First-principles data

| Crystal | Space group | Case | Functional | Result |
|---|---|---|---|---|
| hexagonal La2O3 | P-3m1, no. 164 | -0.5% uniaxial strain along [11-20] | DFT (PBEsol) | strain energy per atom 0.129 meV/atom; uniaxial stress (tension positive) -0.472 GPa |
| 2H-ZnS | - | +1.5% biaxial strain in the (0001) plane | DFT-LDA | strain energy per atom 4.388 meV/atom; mean in-plane stress σ_∥ (positive = tensile) 2.452 GPa |
| face-centered cubic Pd | - | +2.25% biaxial strain in the (001) plane | PET-MAD-S 1.6 (machine-learned potential) | strain energy per atom 3.683 meV/atom; mean in-plane stress σ_∥ (positive = tensile) 1.887 GPa |
| Ga2AlNAs2 | I-4m2, no. 119 | +1% biaxial strain in the (001) plane | DFT (PBEsol) | strain energy per atom 1.545 meV/atom; mean in-plane stress σ_∥ (positive = tensile) 1.332 GPa |